Crystal; System; Theory; Remark; Result
anatase TiO2 supercell of 8 formula units with 2 Ti replaced by Al and 1 O vacancy; lowest arrangement found, (101) film at 0% biaxial strain, space group P-1; GGA-PBEsol; "not checked against measurements; the anatase cell is partly reconstructed; for one orientation of the dopants"; "frequency of the lowest optical mode at Γ in the 23-atom cell without LO-TO splitting 66 cm^-1; highest long-wavelength optical phonon frequency (23-atom cell, no longitudinal-transverse splitting) 939 cm^-1"
TiO2/SiO2 superlattice (rutile phase, (110) stacking); 1 and 3 cation planes in turn, stress-free, space group Pmm2; GGA-PBEsol; "not checked against measurements; its symmetry isn't settled"; "frequency of the lowest optical mode at Γ in the 48-atom cell without LO-TO splitting 12 cm^-1; highest long-wavelength optical phonon frequency (48-atom cell, no longitudinal-transverse splitting) 972 cm^-1"
rutile-phase TiO2 containing 1 Ta in place of Ti and 1 N in place of O per 8 formula units; minimum-energy configuration among those examined, no residual stress, sp. gr. Cm; GGA-PBEsol; not checked against measurements; "frequency of the lowest optical mode at Γ in the 24-atom cell without LO-TO splitting 26 cm^-1; highest long-wavelength optical phonon frequency (24-atom cell, no longitudinal-transverse splitting) 848 cm^-1"
SrTiO3–SrSnO3 perovskite superlattice with (111) orientation; 3 + 1 cation planes per period, cell relaxed to zero stress, C2/m; GGA-PBEsol; "not checked against measurements; its symmetry isn't settled; a negative frequency is imaginary"; "frequency of the lowest optical mode at Γ in the 40-atom cell without LO-TO splitting -8 cm^-1; highest long-wavelength optical phonon frequency (40-atom cell, no longitudinal-transverse splitting) 803 cm^-1"